Calculations on delafossite AlAgO<sub>2</sub> (space group R-3m) (uniaxial strain ε = +1.5% along [11-20]) with HLE16 yield an absorption edge at α = 10 μm⁻¹ of 3.745 eV, a R(589 nm) of 12.36 %, a real part of the complex refractive index at 589 nm of 2.084, a k (589 nm) of 0.000, a real part of the complex refractive index at 193 nm of 1.227 and a k (193 nm) of 1.018.